{"compound": "wurtzite (B4) ZnO with a bare (10-10) surface", "system": "surface Zn atom (bonded to 3 O, and to O of the adsorbate; 0.1 Å above the adsorbate-free surface's top heavy atom) beside reacted MoO2Cl2 (split into ClMoO2 (on O and Zn) and Cl (on Zn)), coverage 0.75 per nm²", "method": "r2SCAN ΔSCF on r2SCAN+rVV10 geometries", "remark": "its lab check passed, but had no case like this; its calibration, in a metal, may not carry over; other products may be lower", "core-level Zn 2p3/2 binding energy (from the vacuum level of the adsorbate-free surface, calibrated to one measured line) [eV]": 1026.50}